1. lanthanum copper oxyselenide (LaCuOSe) [No. 129]: r2SCAN elastic shear modulus 33 GPa, elastic modulus (E) 89 GPa
2. SrCa2B12O21 [Pm]: r2SCAN elastic shear modulus 126 GPa, elastic modulus (E) 296 GPa
3. ZnLi2Na2TeO6 [No. 70]: r2SCAN elastic shear modulus 43 GPa, elastic modulus (E) 107 GPa
4. WVTi2 [No. 225]: r2SCAN+rVV10 elastic shear modulus 26 GPa, elastic modulus (E) 75 GPa
5. Au2PdRb2 [No. 64]: r2SCAN+rVV10 elastic shear modulus 17 GPa, elastic modulus (E) 46 GPa
6. CuTcO4 [P3121]: r2SCAN+U elastic shear modulus 5 GPa, elastic modulus (E) 12 GPa
7. VAl2Li2O5 [No. 12]: r2SCAN+U elastic shear modulus 118 GPa, elastic modulus (E) 285 GPa
8. AcTa2Ru3 [P4/mmm]: r2SCAN elastic shear modulus 76 GPa, elastic modulus (E) 198 GPa